LDA gives the point defect Co_Ni in Al7 Ni1 in Fm-3m, no. 225 (site fraction 1/4) (remark: doubtful) a density of states within about 0.4 eV of the Fermi energy of 0.447 states/eV per atom.
PBEsol gives a neutral Se-on-S antisite in a sheet of Hf3SSe2Te3 (36-atom cell) an E_vac − E_F of 4.81 eV.
r2SCAN+rVV10 predicts that the (010) surface of double perovskite La2MnNiO6 in P21/c, no. 14 (thickness t = 5.4 Å) has an E_surf of 1.62 J m-2.
PBEsol gives the (110) surface of Ni2MnIn in Fm-3m (8.4 Å film) a density of states within about 0.2 eV of the Fermi energy of 0.684 states/eV per atom, a DOS spin polarization near E_F of -18.63 % and a largest single-site spin moment (m_max) of 3.725 μB.
PBEsol gives the (110) surface of Ag1 Al1 Au1 Y1 in F-43m, no. 216 (thickness t = 4.8 Å) an E_surf of 1.11 J m-2.
LDA predicts that the point defect Ti_Mg (site 2 of 2) in β-magnesium molybdate (site fraction 1/4) (remark: doubtful: it includes the strain energy of another functional's geometry) has an energy of substitution of 0.72 eV.
r2SCAN gives Pt1 Zn7 in Fm-3m, no. 225 a density of states within about 0.4 eV of the Fermi energy of 0.225 states/eV per atom.
PBEsol gives the (10-10) surface of TaAs (tantalum arsenide) in P63/mmc, no. 194 (thickness t = 11.6 Å) a density of states within about 0.2 eV of the Fermi energy of 0.586 states/eV per atom.
LDA gives the point defect Tl_Al in Al1 Co2 Si2 in P-3m1, no. 164 (site fraction 1/6) a density of states within about 0.4 eV of the Fermi energy of 0.342 states/eV per atom.
HSE06 gives the point defect In_Hg (site 3 of 4) in ordered Mg0.2Hg0.8Te in Cm, no. 8 (site fraction 1/12) a computed largest gap near E_F of 0.204 eV and a computed energy separation between the highest filled and lowest empty states of 0.000 eV.
r2SCAN gives Pt6 Rh2 Ru1 in C2/m, no. 12 a density of states within about 0.2 eV of the Fermi energy of 1.527 states/eV per atom.
r2SCAN gives Co1 Si2 Ta1 Zr1 in I-4m2, no. 119 (remark: without LO-TO splitting) a maximum zone-center phonon frequency (no LO-TO splitting) of 512 1/cm.
HSE12 gives a (001)-oriented slab of Ca1 Pd2 Sn1 (~11 Å thick, indexed on the ordered crystal's axes) a density of states within about 0.2 eV of the Fermi energy of 0.273 states/eV per atom.
PBEsol+D3 gives the (11-20) surface of CsBrF6 (cesium hexafluorobromate) in R-3m, no. 166 (thickness t = 8.6 Å) a conduction band minimum below the vacuum level of 4.43 eV.
r2SCAN predicts that the (11-20) surface of C2 Ga1 Ge1 Hf4 in P-6m2, no. 187 (thickness t = 6.5 Å) has an E_vac − E_F of 3.32 eV.
HSE06 gives a (10-10) film of HfAgZn (about 13 Å thick (on the ordered crystal's own axes), with Cu for the outermost Ag) a computed VBM–CBM gap of 0.00 eV.